Simulation summary

Formula & Theory & Remark & Result \\
\hline
Zn (0001)/ZnTiO3 (10−14) interface & r2SCAN+rVV10 & this method failed a lab check: a work of adhesion's change between two substrates & work of separation 0.590 J/m²; work of adhesion (at most twice the metal's surface energy) 0.587 J/m²; contact angle 89.0 degrees \\
P42/mnm TiO2 (110)/Imma Ca3GeO (110) stack & r2SCAN+rVV10 & - & work of separation 2.18 J/m²; shortest distance across 1.85 Å; interface dipole 1.37 eV \\